Calculated properties

An yttrium dopant on a zirconium site (Y_Zr) in monoclinic zirconia (charge 0, spin 1/2, about C1 symmetry, nucleus: Zr with 7 O at 2.06 to 2.19 Å, 2.19 Å from the atom with the most spin) was studied in r2SCAN on HSE06 geometries (remark: a lower, rearranged state exists; the isotropic part is numerically unsure by about 3 MHz; the isotropic part lacks core polarization; in a test radical the isotropic part was over 25% off the all-electron value), where its a_iso(⁹¹Zr) equals 9.03 MHz.